- CoReP(010) (Pnma), film thickness 3.8 Å: PW91 density of states within about 0.2 eV of the Fermi energy 1.229 states/eV per atom
- TiZrLi4O6 (C2): LDA (remark: doubtful) directionally averaged hole effective mass (harmonic mean) 1.354 m_0